First-principles data

According to HSE, a tungsten atom occupying a magnesium lattice site in zinc-blende MgSe [F-43m] (1 in every 27 substituted) has an energy of substitution of 5.96 eV.
According to AM05, Sr2Pt4Si3 [C2] (remark: doubtful: the cell's symmetry or starting geometry may have kept it from a lower structure) has a N(E) within ~0.4 eV of E_F of 0.543 states/eV per atom.
According to r2SCAN+D3(BJ)+SOC, neutral ruthenium on the scandium site in Sc3Ru2In3 [P31m] (24-atom supercell, elemental reference states) (remark: doubtful: it includes the strain energy of another functional's geometry) has a formation energy of 2.14 eV.
According to GGA-PBEsol, a sulfur atom occupying an oxygen lattice site in Sc3IrO [Cmcm] (1 in every 6 substituted) has a N(E) within ~0.4 eV of E_F of 0.766 states/eV per atom.